Computed values

Compound; Symmetry; Case; Theory; Result
tetragonal Co-Al compound CoAl₃; P4/mmm; [100] axis strained uniaxially by +1.2%; WC; calculated band gap 0.00 eV
In₂SeS; -; sheet, in-plane uniaxial ε = +1%, ⊥ shortest lattice translation; LDA; electron affinity 4.73 eV